Calculations on a single nickel atom in place of Si in the top plane of the Mo/Si-terminated tetragonal MoSi2 (110) surface with r²SCAN+rVV10 on rescaled rev-vdW-DF2 geometries (remark: the same calculation in rev-vdW-DF2 missed its lab check on pure metals) yield a substitutional formation energy referenced to ferromagnetic solid Ni and to solid Si of 0.33 eV and a ΔE_seg (this site minus the equivalent site at 4.5 Å depth) of -1.64 eV.

Calculations on AlN (hexagonal, P63mc) with 6.25% Si occupancy on the Al site (3.0×10²¹ cm⁻³) (without spin-orbit coupling, r2SCAN cell size and shape kept as before doping, periodically spaced neutral dopants, local point group 3m) with LAK on r²SCAN geometries (remark: not checked against measurements; another form is close in energy, and other methods may prefer it; its carriers are neither clearly free nor bound) yield a ΔE_VBM (doped minus undoped, host cores aligned) of -0.056 eV, a VBM spectral weight of 95 % and a Si contribution to the valence band maximum of 0.8 %.

Calculations on a Zn atom (bonded to 5 O; 3.55 Å from the defect) at interstitial H (charge -1; as a hydroxyl; nearest metals Ga at 2.5 Å, Zn at 2.7 Å, Ga at 2.8 Å, Zn at 2.9 Å and In at 2.9 Å) in amorphous In-Ga-Zn-O (In:Ga:Zn = 1:3:6) with DFT-r2SCAN (remark: not checked against measurements; a learned potential made the glass; metals trap two of the electrons, and in HSE06 such forms are almost never as stable as charge +1; includes a lasting rearrangement of the glass; without the cell's charged background, about 0.2 eV higher per unit of positive charge; with the core hole its sign may differ) yield an initial-state Zn 1s core-level binding energy shift relative to the Zn average in the defect-free film of -0.17 eV and an initial-state zinc 1s core-electron binding energy minus that of the same atom without the defect of -0.04 eV.

Calculations on a Zn atom (bonded to 5 O; 3.26 Å from the defect) at an O vacancy with one H 2.3 Å away (charge +1; as H on metal; the missing O was bonded to 1 In, 1 Ga and 2 Zn; the metals nearest to the vacant site are Ga at 2.0 Å, Zn at 2.2 Å, Zn at 2.4 Å, In at 3.0 Å and Ga at 3.1 Å) in InGaZnO4 with an amorphous structure with DFT-r2SCAN (remark: not checked against measurements; a learned potential made the glass; without the cell's charged background, about 0.2 eV higher per unit of positive charge; with the core hole its sign may differ) yield an initial-state Zn 1s core-level binding energy shift relative to the Zn average in the defect-free film of -0.69 eV and an initial-state zinc 1s core-electron binding energy minus that of the same atom without the defect of -0.24 eV.

With r²SCAN on HSE06 geometries, we obtain for a pair made of sodium in an interstitial position and nitrogen on the oxygen site in low quartz (silica) (charge -1, spin 1/2, about C1 symmetry, nucleus: O with 2 Si at 1.59 to 1.66 Å, 1.66 Å from the atom with the most spin) (remark: this charge is never the stable one) a ¹⁷O quadrupole coupling constant of -5.13 MHz and a N↑ − N↓ in the atom's Voronoi cell of 0.014 electrons.

With a collision-limit estimate on ωB97M(2)//PBE0-D3(BJ) with Lindemann falloff, we obtain for the gas-phase reaction Ru(Me-amd)2(CO)2 → Ru(Me-amd)2(CO) + CO (Me-amd: N,N'-dimethylacetamidinate) (remark: not checked against measurements) a log10(k_max / s⁻¹) at 300 °C in 100 Pa N2, with k_max an upper bound on the rate constant of 1.9.

Calculations on Pbca HfO2 doped with 6.25% La on the cation sublattice, with 1.56% charge-compensating plus 1.56% uncompensated vacancies on the O sublattice (zero stress, one Hf30La2O62 special quasirandom structure (SQS)) with r²SCAN+rVV10 (remark: not checked against measurements) yield a shortest pseudocubic lattice parameter of 5.011 Å, an intermediate axis length of the pseudocubic unit cell of 5.086 Å and a largest pseudocubic lattice parameter of 5.246 Å.

With HSE06 ΔSCF on r²SCAN geometries, we obtain for a hydroxyl's O at an O vacancy holding two H (charge +2) in amorphous In-Ga oxide (In:Ga = 1:2) (remark: a learned potential made the glass; some sites aren't minima in HSE06; some sites include a lasting rearrangement of the glass) an O 1s XPS BE shift variability between sites (1 SD, n = 8) of 0.43 eV.

Calculations on the aqueous-phase oxidation of GeH2(OH)-SnH3 (a model cluster for GeSn) with H2O2 at the Ge-Sn bond (with 3 extra water molecules treated explicitly, 1 mol L⁻¹ etchant, oxidation via a multistep mechanism) with ωB97M-V/SMD//B3LYP-D4 (remark: this method missed its lab check) yield an in vacuo electronic energy contribution to the free energy of activation at 25 °C of 82.7 kJ mol⁻¹, a continuum solvation contribution to ΔG‡ at 25 °C of 5.9 kJ mol⁻¹, a ZPE correction to the activation free energy at 25 °C of -5.1 kJ mol⁻¹, a thermal enthalpy contribution to the Gibbs free energy of activation at 25 °C of 4.2 kJ mol⁻¹ and a ΔG‡ − ΔH‡ at 25 °C (entropic term, −TΔS‡) of 40.5 kJ mol⁻¹.

Calculations on a surface Zr atom (bonded to 6 O, and to Co of the adsorbate; 1.1 Å below the adsorbate-free surface's top heavy atom) beside intact adsorbed CoCp(CO)2 on bare monoclinic ZrO2(-111) (coverage 0.75 per nm²) with HSE06 ΔSCF on r²SCAN+rVV10 geometries (remark: its lab check passed, but had no case like this; its calibration, in a metal, may not carry over; less sure, as electrons probably drifted into a level that the hole pulls down; less sure for a transition metal in a compound) yield a BE(Zr 3d5/2) relative to E_vac of the surface prior to adsorption (single-line experimental calibration) of 186.72 eV.

Calculations on the reaction HI* + O* → OH* + I* on Co/Si-terminated CoSi2(110) with harmonic transition-state theory on rev-vdW-DF2 (remark: this method missed its lab check on barriers) yield a log10 kb (s⁻¹ per site, unit coverages) at 300 °C of 8.2.

Calculations on an In atom (bonded to 6 O at 2.07 to 2.53 Å) in amorphous oxide of In and Ga in the atomic ratio 3:1 (defect-free, melt-quenched sample 6) with r²SCAN with semicore states (remark: such values missed their lab check, which had only other elements; a learned potential made the glass; the sign means little, as η is near 1) yield a ¹¹⁵In quadrupolar coupling constant C_Q of -185 MHz.

With r²SCAN with a full core hole, we obtain for an O atom (of a hydroxyl; neighbours Ga at 1.84 Å (which has 4 O), Ga at 1.93 Å (5 O); H at 1.008 Å; 1.01 Å from the defect) at interstitial H (charge +1; as a hydroxyl; nearest metals Ga at 2.3 Å, Ga at 2.5 Å, Ga at 2.5 Å, Ga at 2.7 Å and Zn at 2.8 Å) in amorphous oxide of Ga and Zn in the atomic ratio 2:1 (smeared by 1 eV, energy axis anchored to the peak position measured for ZnO) (remark: such values missed their lab check; a learned potential made the glass; includes a lasting rearrangement of the glass) an O K-edge XANES onset energy at σ = 0.25 Mb of 534.12 eV, a centre of gravity of the oxygen K-edge X-ray absorption spectrum over 528–548 eV of 540.18 eV, an O K-edge XANES peak energy (peak 1 of 2) of 536.2 eV and an O K-edge absorption peak energy (2nd of 2 peaks) of 538.6 eV.

With r²SCAN on HSE06 geometries, we obtain for Ge on Al's site next to Mg on Al's site in wurtzite AlN [P63mc] (charge +1, spin 1/2, about Cs symmetry, nucleus: N with 4 Al at 1.89 to 1.90 Å, 2.9 Å from the atom with the most spin, mean of 2 alike) a ¹⁴N nuclear quadrupole coupling constant of 0.39 MHz and a N↑ − N↓ in the atom's Voronoi cell of 0.063 electrons.

Calculations on the gas-phase ligand exchange HfHCl3 + AlH3 → HfH2Cl2 + AlH2Cl with collision-limit rate theory on PW6B95-D3(BJ)//ωB97X-D3(BJ) (remark: not checked against measurements; no saddle was found, and the real rate may be far lower; the pair may be trapped as a complex) yield an upper bound on log10 k_HPL at 100 °C (k in cm³/molecule/s) of -15.3, an upper bound on log10 k_HPL at 200 °C (k in cm³/molecule/s) of -13.8, an upper bound on log10 k_HPL at 300 °C (k in cm³/molecule/s) of -12.8 and an upper bound on log10 k_HPL at 400 °C (k in cm³/molecule/s) of -12.0.

With vdW-DF2, we obtain for SiMe3Cl adsorbed on bare Au(111) (coverage 0.86 per nm², intact) (remark: the same calculation in r2SCAN+rVV10 missed its lab check; the real surface's reconstruction is left out) an adsorbate binding energy Eb (more negative = stronger binding) of -0.42 eV.

With LAK on r²SCAN geometries, we obtain for an O atom (bonded to 1 Ga and 3 Zn; 3.24 Å from the defect) at interstitial H (charge -1; as a hydroxyl; nearest metals Ga at 2.3 Å, Zn at 2.4 Å, Ga at 2.6 Å, Ga at 2.7 Å and Zn at 2.8 Å) in amorphous oxide of Ga and Zn in the atomic ratio 1:2 (remark: such values missed their lab check; a learned potential made the glass; it may ionize in a larger cell; metals trap two of the electrons, and in HSE06 such forms are almost never as stable as charge +1) a ¹⁷O quadrupole coupling constant (C_Q) of 2.68 MHz.

With PBEsol ΔSCF on r²SCAN+rVV10 geometries, we obtain for a surface Ga atom (bonded to 3 O, and to S of the adsorbate; level with the adsorbate-free surface's top heavy atom; one of 2 alike) beside reacted H2S (split into SH (on Ga) and H (on O)) on bare β-Ga2O3(010) (coverage 0.73 per nm²) (remark: its lab check passed, but had no case like this; the surface is metastable, as it has a lower form; other products may be lower) a Ga 2p3/2 chemical shift referenced to the substrate's own Ga 2p3/2 line of 0.00 eV.

Calculations on an O atom (neighbours Zn at 1.93 Å (which has 4 O), Zn at 1.94 Å (4 O), Zn at 2.01 Å (5 O), Zn at 2.46 Å (4 O)) in amorphous In-Zn oxide (In:Zn = 1:2) (defect-free, quenched sample 7, rearranged to a lower form, 1 eV broadening, energy scale calibrated to ZnO's measured peak) with r²SCAN with a full core hole (remark: such values missed their lab check; a learned potential made the glass) yield an O K-edge XANES onset energy at σ = 0.25 Mb of 531.64 eV, a centre of gravity of the oxygen K-edge X-ray absorption spectrum over 528–548 eV of 538.61 eV, an O K-edge XANES peak energy (peak 1 of 2) of 533.5 eV and an O K-edge absorption peak energy (2nd of 2 peaks) of 544.4 eV.

Calculations on AlAs:Te (F-43m, [Te] = 1.4×10²¹ cm⁻³, 6.25% of the As sublattice) (non-SOC calculation, ordered array of neutral impurities, host at its undoped r2SCAN lattice constants) with LAK on r²SCAN geometries (remark: the same calculation in HSE06 missed its lab check) yield a calculated change in Eg on adding as many electrons to the undoped host in jellium of -0.010 eV, an optical effective mass of the undoped host with the same number of electrons added in a jellium background of 0.461 m₀ and a bare plasma frequency ωp of the dopant-free host with equally many electrons in jellium of 2.02 eV.

Calculations on the gas-phase abstraction Ti(N(CH3)2)2Cl2 + H → Ti(CH3NCH2)(N(CH3)2)Cl2 + H2 with ωB97M-V//ωB97X-D3(BJ) (remark: this method missed its lab check on transition metals' reaction enthalpies) yield a molar reaction enthalpy ΔrH at T = 298 K of -125.1 kJ mol⁻¹, a Gibbs free energy of reaction at 100 °C and 1 bar of -134.0 kJ mol⁻¹, a Gibbs free energy of reaction at 200 °C and 1 bar of -136.0 kJ mol⁻¹, a Gibbs free energy of reaction at 300 °C and 1 bar of -137.9 kJ mol⁻¹ and a Gibbs free energy of reaction at 400 °C and 1 bar of -139.7 kJ mol⁻¹.

Calculations on a single Cu adatom on Zn(0001) with r²SCAN+rVV10 yield an energy change on swapping places with a surface atom of -0.938 eV.

Calculations on gaseous CH3F (name: fluoromethane) with binary-encounter-Bethe (BEB) theory on G0W0 levels//ωB97X-D3(BJ) (remark: not checked against measurements) yield a total electron impact ionisation cross-section at 200 eV of 3.56 Å², a total electron impact ionisation cross-section at 500 eV of 2.24 Å² and a total electron impact ionisation cross-section at 1000 eV of 1.40 Å².

Calculations on the reaction OH* + N2H4 → NHNH2* + H2O (surface group's replacement) on hydroxylated wurtzite ZnO(0001) with 5.6×10¹⁴ cm⁻² bridging OH groups (cell cross-section 1.08 nm² parallel to the surface) with HSE06-D3(BJ)//r²SCAN+rVV10 (remark: not checked against measurements; a more strongly bound state lies off this path; the polar slab has an unscreened field; the product isn't quite the equation's) yield a barrier height referenced to the adsorbed state of 0.16 eV and a maximum uphill energy along the full pathway through desorption, from any state to any later one of 1.19 eV.

With B3LYP-D4/C-PCM with no outer waters, we obtain for aqueous [Mg(C2HO4)(H2O)4]⁺ (octahedral, singlet, ligand bound by 2 carboxyl O, protonated at carboxyl O; ligand, in any protonation state: oxalate) a highest harmonic frequency of 3842 cm-1.

Calculations on Si on Hf's site next to W on Hf's site in HfZrO4 [Pc] (an ordered alloy, in its lowest form at each charge) with DFT-HSE06 (remark: the supercell may bias an open shell's anisotropy; not checked against measurements) yield a minimum eigenvalue of the elastic dipole tensor P(q = +1), electron chemical potential at the VBM (positive for a defect that expands the host) of -14.9 eV, an intermediate principal value of the elastic dipole tensor (positive = expansive) for charge state +1, Fermi level at the VBM of -4.2 eV and a largest eigenvalue of the defect force-dipole tensor at charge +1, with the Fermi level at the valence band edge (positive when the defect expands the lattice) of 7.1 eV.

With DFT-HSE06, we obtain for a pair made of calcium on the lanthanum site and calcium on the lanthanum site in rhombohedral perovskite lanthanum aluminate (lowest-energy structure taken separately for each charge) (remark: rough, as the host's stress is far from linear; not checked against measurements) a P_min (q = 0), lowest principal value of the elastic dipole tensor Pij (P > 0 for expansion) of -6.6 eV, a middle principal value of the elastic dipole tensor Pij at q = 0 (positive = expands the crystal) of 2.2 eV and a largest principal value of the elastic dipole tensor in charge state 0 (positive for lattice expansion) of 4.4 eV.

Calculations on the reaction SiH2Cl2 → SiH2Cl* + Cl* (dissociative adsorption) on adsorbate-free Al(111) (cell cross-section 1.10 nm² parallel to the surface) with r²SCAN+rVV10 yield a zero-point vibrational energy (ZPVE) correction to the barrier height, measured from the adsorbed state of -0.03 eV, a ZPE correction to the apparent activation barrier, measured from the separated reactants of -0.06 eV, a ZPE contribution to the adsorption energy of the precursor state before reaction of -0.03 eV and a ZPE contribution to the overall reaction energy, from the separated reactants to the product of -0.05 eV.

Calculations on the reaction SiH(NMe2)3 → SiH(NMe2)2* + NMe2* (dissociative adsorption) on bare α-Al2O3(0001) (calculated in a cell of 1.37 square nanometers) with transition-state theory on r²SCAN+rVV10 (remark: this method missed its lab check on barriers) yield a log10 of the rate constant (s⁻¹) for reaction from the adsorbed state at 100 °C of 5.5, a log10 of the rate constant (s⁻¹) for reaction from the adsorbed state at 200 °C of 7.0, a log10 of the rate constant (s⁻¹) for reaction from the adsorbed state at 300 °C of 8.0 and a log10 of the rate constant (s⁻¹) for reaction from the adsorbed state at 400 °C of 8.7.

With r²SCAN ΔSCF on r²SCAN+rVV10 geometries, we obtain for a surface Ta atom (bonded to H and 10 Ta, and to Si of the adsorbate; level with the adsorbate-free surface's top heavy atom) beside reacted SiH2I2 (split into SiH (on Ta), H (on Ta) and 2 × I (on Ta)) on clean (110) surface of tantalum (surface coverage 0.81 nm⁻²) (remark: its lab check passed, but had no case like this; other products may be lower) a Ta 4f7/2 core-level binding energy (CLBE, Fermi-level reference, aligned to one measured peak) of 21.79 eV, a Ta 4f7/2 chemical shift referenced to the substrate's own Ta 4f7/2 line of 0.22 eV, a Ta 4f7/2 CLS in the initial-state approximation, relative to the substrate peak of 0.19 eV and a final-state term of ΔEB(Ta 4f7/2) relative to the substrate peak of 0.03 eV.

With TASK on r²SCAN geometries, we obtain for InGaZnO4 (R3m) with Zr on 4% of the In sites (4.9×10²⁰ cm⁻³) (crystal with Ga and Zn in separate layers, periodic array of neutral dopants, at the undoped r2SCAN lattice, no spin-orbit coupling) (remark: not checked against measurements) a band center of the second-lowest Zr d-derived conduction-band level relative to E_VBM of 5.43 eV, a second-lowest Zr d resonant band minimum in the conduction band relative to the VBM of 5.35 eV, a top of the second-lowest Zr d-derived conduction-band level, measured from the valence band maximum of 5.52 eV, an occupation of the second Zr d level from the bottom within the conduction band of 0.0 % and a share on Zr of the second-lowest Zr d level in the conduction band of 63 %.

Calculations on one triplet O2 molecule in amorphous As2Se3 with transition-state theory on r²SCAN+rVV10 (remark: not checked against measurements; a learned potential made the glass; the search can miss sites where the gas takes an electron or reacts; uncertain by an order of magnitude or more; a real film may be far more permeable; in some cells a lower path may be missing, or the top is approximate, as no saddle converged, or what the saddle joins is unconfirmed, or the barrier is only a lower bound for its path, or one of the path's saddles is unconfirmed, so the barrier may be too low) yield a median log10 gas permeability over 5 cells (mol·m⁻¹·s⁻¹·Pa⁻¹, dilute limit, 25 °C) of -26.8, a median log10 gas permeability over 5 cells (mol·m⁻¹·s⁻¹·Pa⁻¹, dilute limit, 200 °C) of -22.3 and a median log10 gas permeability over 5 cells (mol·m⁻¹·s⁻¹·Pa⁻¹, dilute limit, 400 °C) of -20.0.